First-principles data

Q: What does PBEsol give for the (11-20) surface of 2H-SiC (space group P63mc) (12.3 Å film, hydrogen-capped)?
A: The z$_{max}$ − z$_{min}$ of the non-H nuclei in the slab is 10.74 angstrom and the closest contact distance among atoms other than hydrogen is 1.871 angstrom.

Task: estimate the PBEsol result for the (001) surface of Ge (space group P43212) (10.5 Å film, hydrogen-capped).
Answer: z$_{max}$ − z$_{min}$ of the non-H nuclei in the slab 8.991 angstrom and closest contact distance among atoms other than hydrogen 2.421 angstrom

Q: What does PBEsol give for the (11-20) surface of SiGe (space group P3m1) (7.8 Å film, hydrogen-capped)?
A: The z$_{max}$ − z$_{min}$ of the non-H nuclei in the slab is 5.977 angstrom and the closest contact distance among atoms other than hydrogen is 2.351 angstrom.

Task: estimate the PBEsol result for SnGe(001) (space group No. 51) (d$_{slab}$ = 18.5 Å, hydrogen termination).
Answer: z$_{max}$ − z$_{min}$ of the non-H nuclei in the slab 16.66 angstrom and closest contact distance among atoms other than hydrogen 2.533 angstrom

Task: estimate the PBEsol result for alpha-elemental tin(111) (d$_{slab}$ = 3.8 Å, hydrogen termination).
Answer: z$_{max}$ − z$_{min}$ of the non-H nuclei in the slab 0.834 angstrom and closest contact distance among atoms other than hydrogen 2.796 angstrom

Task: estimate the PBEsol result for the (110) surface of diamond cubic Si (space group Fd-3m) (7.7 Å film, hydrogen-capped).
Answer: z$_{max}$ − z$_{min}$ of the non-H nuclei in the slab 5.730 angstrom and closest contact distance among atoms other than hydrogen 2.343 angstrom

Q: What does PBEsol give for GeSi$_{5}$(100) (space group No. 44) (d$_{slab}$ = 7.8 Å, hydrogen termination)?
A: The z$_{max}$ − z$_{min}$ of the non-H nuclei in the slab is 5.810 angstrom and the closest contact distance among atoms other than hydrogen is 2.343 angstrom.